Computed values

compound  space group  case  theory  magnetic moment [μB per atom]  experiment
cobalt  #227  -  PBE  1.8  Co (P63/mmc): saturation moment per atom 1.7 μB (0 K)
CdCl2-type nickel chloride  -  two-dimensional crystal, N = 4 layers  PBE  0.7  -